First-principles data

bare tungsten(110), reaction [C6H5N]H* + HfCl4 → [C6H5N]HfCl3* + HCl at a full inhibitor layer of aniline (bound by aniline → C6H6N* + ½ H2; 2.7 per nm²), less one molecule per cell,, in-plane cell area 1.48 nm² by optB88-vdW//r²SCAN+rVV10 (remark: not checked against measurements; from a constrained structure, not a true saddle) -> transition-state level, with the zero of energy at the separated reactants -1.17 eV, reaction barrier from the adsorbed state 1.16 eV
bare Cu(111), reaction Ru(EtCp)2 → C14H17Ru* + H* (by C-H scission; Ru(EtCp)2 = bis(ethylcyclopentadienyl)ruthenium) at a full inhibitor layer of (dimethylamino)dimethyl(octyl)silane (bound by SiMe2(nOct)(NMe2) → SiC12H28N* + ½ H2; 1.3 per nm²), 1.48 nm² cell, gas at 10 Pa by transition-state theory on r²SCAN+rVV10 (remark: not checked against measurements; an unconfirmed saddle; the inhibitors move aside, over an unknown barrier; with estimated vibrations) -> Arrhenius E$_a$ of the reaction from the adsorbed state at 250 °C 1.56 eV, lg(A/s⁻¹) for the forward reaction of the adsorbed reactant, T = 250 °C 13.9, common logarithm of the forward reaction rate coefficient (per second, from the adsorbed state) at 250 °C -1.2, log10 k$_r$ (reverse reaction, k$_r$ in s⁻¹) at 250 °C 2.8, log10 of the reactive uptake coefficient at 250 °C -13.3
Si-OH/Ge-H-terminated Si$_{0.5}$Ge$_{0.5}$(100), every dimer having OH on its Si and H on its Ge, on alternate sides of the row, reaction O-[C3H9Si]* + MoCl5 → O-MoCl4* + [C3H9Si]Cl at a full inhibitor layer of (dimethylamino)trimethylsilane (bound by SiMe3(NMe2) + H* → SiC3H9* + C2H7N; 3.3 per nm²), less one molecule per cell,, 10 Pa gas pressure, 1.22 nm² cell by transition-state theory on r²SCAN+rVV10 (remark: not checked against measurements; an electron may have moved between the precursor and the surface; one random arrangement of the alloy; with estimated vibrations) -> log10 of the net rate per site in s⁻¹ at 250 °C, ignoring competing reactions -13.3, log10 of the net rate per site in s⁻¹ at 400 °C, ignoring competing reactions -10.5, log10 of the net rate per site in s⁻¹ at 550 °C, ignoring competing reactions -8.7
bare ruthenium(0001), reaction [C9H15N2]* + Hf(NMe2)4 → NMe2* + [C9H15N2]Hf(NMe2)3* (Hf(NMe2)4 = tetrakis(dimethylamido)hafnium) at a full inhibitor layer of 1,3-diisopropylimidazol-2-ylidene (bound by IiPr → C9H15N2* + ½ H2; 1.9 per nm²), 10 Pa gas pressure, 1.57 nm² cell by transition-state theory on rev-vdW-DF2//r²SCAN+rVV10 (remark: not checked against measurements; from a constrained structure, not a true saddle; the final products' energy is unknown; with estimated vibrations) -> log10 of the net rate per site in s⁻¹ at 150 °C, ignoring competing reactions -50.3, log10 of the net rate per site in s⁻¹ at 250 °C, ignoring competing reactions -42.0, log10 of the net rate per site in s⁻¹ at 350 °C, ignoring competing reactions -36.3
α-cristobalite SiO$_2$(101) surface with 4.9 NH$_2$ groups per nm², reaction N-H* + RuCp2 → N-Ru(C5H5)* + CpH (RuCp2 = bis(cyclopentadienyl)ruthenium), 10 Pa gas pressure, 1.63 nm² cell by transition-state theory on optB88-vdW//r²SCAN+rVV10 (remark: not checked against measurements; the slab has a lower form; the surface is metastable, as it has a lower form) -> k$_B$ T² d ln k$_{des}$/dT for the gaseous product at 250 °C 1.08 eV, base-10 logarithm of the product desorption rate constant in s⁻¹ at 250 °C 7.9
amorphous Al$_2$O$_3$ with 7.2 OH/nm², reaction C7H5O2* + H* → PhCOOH at a full inhibitor layer of benzoic acid (bound by PhCOOH + OH* → C7H5O2* + H2O; 4.5 per nm²), in-plane cell area 1.11 nm² by transition-state theory on HSE06-D3(BJ)//r²SCAN+rVV10 (remark: r2SCAN+rVV10 missed its lab check on layers' densities and losses; one patch of a glass that a learned potential made; the saddle may be that of another motion; the slab has a lower form) -> Arrhenius parameter E$_a$ for the forward rate constant at 250 °C 1.28 eV, common logarithm of the forward-reaction rate coefficient in s⁻¹ at 250 °C 1.1, log10 k$_r$ (reverse reaction, k$_r$ in s⁻¹) at 250 °C 11.6
amorphous HfO$_2$ with 6.7 OH/nm², Hf(NO3)4 adsorbed on a full inhibitor layer of (dimethylamino)trimethylsilane (bound by SiMe3(NMe2) + H* → SiC3H9* + C2H7N; 2.5 per nm²), less one molecule per cell,, in-plane cell area 1.19 nm² by transition-state theory on ωB97M-V//r²SCAN+rVV10 (remark: not checked against measurements; one patch of a glass that a learned potential made; with estimated vibrations) -> Arrhenius E$_a$ for molecular desorption at 250 °C 2.36 eV, log10[k$_{des}$,mol (s⁻¹)] at 150 °C -6.6, log10[k$_{des}$,mol (s⁻¹)] at 250 °C -1.2, log10[k$_{des}$,mol (s⁻¹)] at 350 °C 2.4
F/NH-terminated amorphous Si$_3$N$_4$ (4.3 F nm⁻², 4.3 NH nm⁻²), reaction N-H* + RuCp2 → N-Ru(C5H5)* + CpH (RuCp2 = bis(cyclopentadienyl)ruthenium), in-plane cell area 1.16 nm² by ωB97M-V//r²SCAN+rVV10 (remark: r2SCAN+rVV10 missed its lab check on barriers; a higher saddle may lie on the way; its edge-sharing tetrahedra may be unusually reactive; one patch of a glass that a learned potential made; the slab has a lower form) -> reaction barrier from the adsorbed state 2.87 eV, transition-state level, with the zero of energy at the separated reactants 2.12 eV
bare TiN(100), reaction MoO2Cl2 → MoO2Cl* + Cl* at a full inhibitor layer of iodoethane (bound by EtI → C2H5* + I*; 1.7 per nm²), less one molecule per cell,, 1.78 nm² cell by r²SCAN+rVV10 (remark: an unconfirmed saddle; its electronic state is in doubt) -> reacting Mo···Cl separation at the transition state 4.17 Å, reacting Cl···Ti separation at the transition state 2.78 Å
bare Mo(110), reaction Ta(NtBu)(NMe2)3 → Ta(NtBu)(NMe2)2* + NMe2* (Ta(NtBu)(NMe2)3 = (tert-butylimido)tris(dimethylamido)tantalum) at a full inhibitor layer of aniline (bound by aniline → C6H6N* + ½ H2; 2.6 per nm²), less one molecule per cell,, 1.54 nm² cell by r²SCAN+rVV10 (remark: not checked against measurements; from a constrained structure, not a true saddle) -> transition-state level, with the zero of energy at the separated reactants -0.72 eV, ΔE‡ shift of the TS level by the inhibitor (inhibited − uninhibited, best site on each) 3.17 eV
(3 OH + 1 H$_2$O) per 4 top Ga atoms on GaN(0001), inhibitor layer of butanethiol (bound by BuSH + OH* → C4H9S* + H2O), in-plane cell area 1.05 nm² by ωB97M-V//r²SCAN+rVV10 (remark: r2SCAN+rVV10 missed its lab check on layers' densities and losses; another form might fill its gaps; the slab has a lower form; this layer may not form) -> θ$_{sat}$, until sites run out or further molecules gain over 0.6 eV less than the first 2.9 molecules per nm²
wurtzite CoO(0001) with 5.7 bridging OH per nm² (a model of native cobalt oxide), reaction Ru(tmm)(CO)3 → Ru(tmm)(CO)2* + CO (Ru(tmm)(CO)3 = tricarbonyl(trimethylenemethane)ruthenium) at a full inhibitor layer of butanethiol (bound by BuSH + OH* → C4H9S* + H2O; 5.7 per nm²), less one molecule per cell,, 10 Pa gas pressure, 1.40 nm² cell by transition-state theory on rev-vdW-DF2//r²SCAN+rVV10 (remark: not checked against measurements; a higher saddle may lie on the way; other bonds change too; this method nearly closes the oxide's gap; with estimated vibrations) -> log10 of the net rate per site in s⁻¹ at 150 °C, ignoring competing reactions -38.3, log10 of the net rate per site in s⁻¹ at 250 °C, ignoring competing reactions -31.1, log10 of the net rate per site in s⁻¹ at 350 °C, ignoring competing reactions -26.2